First-principles data

Q: What does PBE give for a nanosheet of BiSbTe3?
A: The mean in-plane Young's modulus of the sheet is 52.03 N/m.

Task: estimate the revTPSS result for SrCaSn2O6 in Fm-3m.
Answer: electron effective mass 0.20 electron masses

Task: estimate the revTPSS result for Ni4InGe in P-6m2.
Answer: density of states within about 0.2 eV of the Fermi level 0.623 states/eV per atom

Task: estimate the PET-OMAD-S (machine-learned potential) result for Zr3Mo3Si2 in R32 ((0001)-plane biaxial strain: +2%).
Answer: volume 16.9 Å³ per atom

Q: What does r2SCAN give for Sr2IrVO6 in I4/m ((110)-plane biaxial strain: +1%)?
A: The volume is 11.9 Å³ per atom.

Q: What does PBEsol give for Ti4Si3Ge in Fmmm?
A: The calculated band gap is 0.00 eV.

Task: estimate the MACE-MPA-0 (machine-learned potential) result for ScBi2AlO6 in R3 (remark: doubtful: it relaxed to a cell whose proportions differ from the given one's by over 8%).
Answer: lowest optical phonon at the zone centre (negative if imaginary) 91.40 cm⁻¹

Q: What does GLLB-SC give for cubic perovskite CsCdF3 in Pm-3m (uniaxial strain ε = +1.2% along [001])?
A: The electron effective mass is 0.48 electron masses.